Simulation summary

At the RPBE ΔSCF on r2SCAN+rVV10 geometries level, a surface Rh atom (bonded to 9 Rh, and to 2 C of the adsorbate; 0.2 Å above the adsorbate-free surface's top heavy atom) beside intact adsorbed dicobalt hexacarbonyl tert-butylacetylene on bare Rh(111) (coverage 1.01 per nm²) (remark: its lab check passed, but had no case like this; partly dissociated, with a bond stretched by over 18%; at best metastable, as a reacted form is lower) shows a core-level Rh 3d5/2 binding-energy shift (relative to the substrate's own line) of -0.11 eV.